Simulation summary

Compound  Space group  Method  Mean Bader basin volume (Cu) [Å³]  Mean Bader basin volume (Cd) [Å³]  Mean Bader basin volume (Ge) [Å³]  Mean Bader basin volume (Te) [Å³]  Mean Bader basin volume (S) [Å³]
Cu2CdGeTe2S2  C2  r2SCAN  15.5  21.7  17.5  35.3  25.2